r²SCAN run on Y4C5 (P2/m), no spin finished: mass per unit volume = 4.77 g/cc, cohesive energy = 6.53 eV/atom, density of states at the Fermi level = 0.275 per eV per atom